Simulation summary

* C monomer on Mo(211): transition-state theory on RPBE with r²SCAN+rVV10's prefactor (remark: the same calculation in r2SCAN+rVV10 missed its lab check on barriers) rate per path of hopping in the easiest direction (25 °C) 0.0069 s⁻¹, rate per path of hopping in the easiest direction (100 °C) 7.4 s⁻¹, rate per path of hopping in the easiest direction (250 °C) 21000 s⁻¹, rate per path of hopping in the easiest direction (400 °C) 1.7e+06 s⁻¹
* one Co adatom on the Al(111) surface biaxially compressed by 1.5%: transition-state theory on r²SCAN+rVV10 (remark: not checked against measurements; the adatom is metastable, as it's lower once it enters or rearranges the surface; functionals disagree on its spin) rate per path of hopping in the easiest direction (25 °C) 2.7e+10 s⁻¹, rate per path of hopping in the easiest direction (100 °C) 7.3e+10 s⁻¹
* Mn monomer on Os(0001): transition-state theory on r²SCAN+rVV10 (remark: this method missed its lab check on barriers) rate per path of hopping in the easiest direction (25 °C) 1e+09 s⁻¹, rate per path of hopping in the easiest direction (100 °C) 4.9e+09 s⁻¹, rate per path of hopping in the easiest direction (250 °C) 2.9e+10 s⁻¹, rate per path of hopping in the easiest direction (400 °C) 7.9e+10 s⁻¹
* a single Au adatom on monolayer WS2 under 3% of biaxial tension: transition-state theory on r²SCAN+rVV10 (remark: this method missed its lab check on barriers; the prefactor is assumed, and may be tenfold off) rate per path of hopping in the easiest direction (25 °C) 1.3e+11 s⁻¹, rate per path of hopping in the easiest direction (100 °C) 3.6e+11 s⁻¹
* a single Pt adatom on Cu(110): transition-state theory on r²SCAN+rVV10 (remark: this method missed its lab check on barriers) rate per path of hopping in the easiest direction (25 °C) 4900 s⁻¹, rate per path of hopping in the easiest direction (100 °C) 260000 s⁻¹, rate per path of hopping in the easiest direction (250 °C) 2.4e+07 s⁻¹, rate per path of hopping in the easiest direction (400 °C) 2.9e+08 s⁻¹
* Ir monomer on Au(100): transition-state theory on PBEsol with r²SCAN+rVV10's prefactor (remark: the same calculation in r2SCAN+rVV10 missed its lab check on barriers; the adatom is metastable, as it's lower once it enters or rearranges the surface; functionals disagree on its spin) rate per path of hopping in the easiest direction (25 °C) 2.2e-16 s⁻¹, rate per path of hopping in the easiest direction (100 °C) 1e-10 s⁻¹, rate per path of hopping in the easiest direction (250 °C) 0.00029 s⁻¹, rate per path of hopping in the easiest direction (400 °C) 1.1 s⁻¹
* Au monomer on W(100): transition-state theory on r²SCAN+rVV10 (remark: this method missed its lab check on barriers; the slab's magnetism may be an artefact) rate per path of hopping in the easiest direction (25 °C) 33000 s⁻¹, rate per path of hopping in the easiest direction (100 °C) 1.1e+06 s⁻¹, rate per path of hopping in the easiest direction (250 °C) 6e+07 s⁻¹, rate per path of hopping in the easiest direction (400 °C) 5.6e+08 s⁻¹
* a single Sb adatom on bare ZrN(100): transition-state theory on r²SCAN+rVV10 (remark: this method missed its lab check on barriers; the program warned about an electronic state) rate per path of hopping in the easiest direction (25 °C) 0.017 s⁻¹, rate per path of hopping in the easiest direction (100 °C) 13 s⁻¹, rate per path of hopping in the easiest direction (250 °C) 24000 s⁻¹, rate per path of hopping in the easiest direction (400 °C) 1.6e+06 s⁻¹